La₃CuSiSe₇ [P6₃, no. 173]
functional: r2SCAN+rVV10
net spin moment: 0.0 μ_B/atom

CaSn2O4 [Imma]
functional: r2SCAN
net spin moment: 0.0 μ_B/atom

Pd4InGe [Pnma]
functional: r2SCAN
net spin moment: 0.0 μ_B/atom

Ba₃CeSe₇ [Imm2, no. 44]
functional: r2SCAN+rVV10
net spin moment: 0.0 μ_B/atom

KNaS [Pnma, no. 62]
functional: r2SCAN+rVV10
net spin moment: 0.0 μ_B/atom

Mn₄Ta₂O₉ [P-3c1, no. 165]
functional: r2SCAN
net spin moment: 0.0 μ_B/atom

TiAu₂ [I4/mmm, no. 139]
functional: PBEsol
net spin moment: 0.0 μ_B/atom

Sb₃OTe₃ [P6₃/m, no. 176]
functional: r2SCAN+rVV10
net spin moment: 0.0 μ_B/atom

K4GaAl2Si3O12Br [Cc]
functional: r2SCAN
net spin moment: 0.0 μ_B/atom

pyrochlore samarium dititanate
functional: r2SCAN
remark: 4f moments left out
net spin moment: 0.0 μ_B/atom

Sr₃Mo₂O₉ [C2/c, no. 15]
functional: HSE06
net spin moment: 0.0 μ_B/atom

AgSc5S8 [F-43m]
functional: r2SCAN
net spin moment: 0.0 μ_B/atom

Ca₃Al₃NbSi₂O₁₄ [P321, no. 150]
functional: r2SCAN
net spin moment: 0.0 μ_B/atom

RbCuO2 [Cmcm]
functional: r2SCAN
net spin moment: 0.0 μ_B/atom

ZrSnO₃ [R-3, no. 148]
functional: r2SCAN+U+rVV10
net spin moment: 0.0 μ_B/atom

boron carbide [Cm, no. 8]
functional: HSE06
net spin moment: 0.0 μ_B/atom

VNiSi [Pnma, no. 62]
functional: r2SCAN
net spin moment: 0.0 μ_B/atom

ordered Mg₀.₇₅Zn₀.₂₅S [P-43m, no. 215]
functional: HSE06
net spin moment: 0.0 μ_B/atom

Ba₃SrLu₂Bi₂O₁₂ [P-4m2, no. 115]
functional: r2SCAN
net spin moment: 0.0 μ_B/atom

CuZn2AlS4 [I-4]
functional: HSE06
net spin moment: 0.0 μ_B/atom

SrPd3Zn2 [P6/mmm]
functional: r2SCAN
net spin moment: 0.0 μ_B/atom

Pb₄Bi [R-3m, no. 166]
functional: optB86b-vdW
net spin moment: 0.0 μ_B/atom

Li₂SrAg₂ [P4/mmm, no. 123]
functional: r2SCAN
net spin moment: 0.0 μ_B/atom

La₃ZrO [Pm-3m, no. 221]
functional: r2SCAN+rVV10
net spin moment: 0.0 μ_B/atom

Sc₄Mg₃Cu [P4/mmm, no. 123]
functional: vdW-DF-cx
net spin moment: 0.0 μ_B/atom

RbCu2TaTe4 [Ama2]
functional: r2SCAN
net spin moment: 0.0 μ_B/atom

Na6Au2Zn [R-3m]
functional: r2SCAN
net spin moment: 0.0 μ_B/atom

SrGeSe₂ [Pmc2₁, no. 26]
functional: r2SCAN
net spin moment: 0.0 μ_B/atom

W₂As₃ [C2/m, no. 12]
functional: r2SCAN
net spin moment: 0.0 μ_B/atom

Sc₂InC MAX phase
functional: r2SCAN+rVV10
net spin moment: 0.0 μ_B/atom

Nd₂N [R-3m, no. 166]
functional: r2SCAN
remark: 4f moments left out
net spin moment: 0.2 μ_B/atom

Bi₂SnO₅ [Pnma, no. 62]
functional: r2SCAN+rVV10
net spin moment: 0.0 μ_B/atom